Calculated properties

* Cs<sub>2</sub>Cu<sub>2</sub>ZrTe<sub>4</sub> [C222, no. 21], Lu incorporated on the Zr sublattice, site fraction 1/4: r2SCAN substitutional energy 0.39 eV
* Mn<sub>3</sub>SnC [Pm-3m, no. 221], B incorporated on the C sublattice, site fraction 1/7: r2SCAN (remark: doubtful) substitutional energy -0.32 eV
* BaIr<sub>2</sub>In<sub>9</sub> [P6/mmm, no. 191], Ru incorporated on the Ir sublattice, site fraction 1/4: TM (remark: doubtful: it includes the strain energy of another functional's geometry) substitutional energy 0.22 eV
* Cu<sub>2</sub>SiSe<sub>3</sub> [Imm2, no. 44], Cl incorporated on the Se sublattice (next to 3 Cu and 1 Si), site fraction 1/15: PBEsol substitutional energy 0.38 eV